compound, case, method, remark, "binding energy of H referenced to interstitial H (5.7 Å into the amorphous Si₃N₄), Fermi energy at the VBM of Al₀.₂₅Ga₀.₇₅N, positive = bound [eV]"
two-Si-coordinated N dangling bond with extra H near the interface of Si₃N₄ and the polar faces of Al₀.₂₅Ga₀.₇₅N, "amorphous Si₃N₄ on Al₀.₂₅Ga₀.₇₅N(0001̄) (N face), interface no. 2, 2.6 Å from the interface into the Si₃N₄", HSE06 hybrid DFT, one site in one model; a lower structure may be missing; a form with H as a separate proton is probably lower; not checked against measurements, -2.54